First-principles data

Task: estimate the DD-r²SCANH with spin-orbit coupling result for RhPS in P213.
Answer: smallest vertical gap relative to the band gap E_g, both from DD-r2SCANH 0.25 eV

Q: What does DD-r²SCANH with spin-orbit coupling give for tetragonal CsMg₄P₃ in P4/mmm?
A: The smallest vertical gap relative to the band gap E_g, both from DD-r2SCANH is 0.06 eV.

Task: estimate the DD-r²SCANH result for monoclinic BC₂N in Pm.
Answer: smallest vertical gap relative to the band gap E_g, both from DD-r2SCANH 0.55 eV

Q: What does DD-r²SCANH with spin-orbit coupling give for orthorhombic CsCuAu₂S₂ in Cmcm?
A: The smallest vertical gap relative to the band gap E_g, both from DD-r2SCANH is 0.08 eV.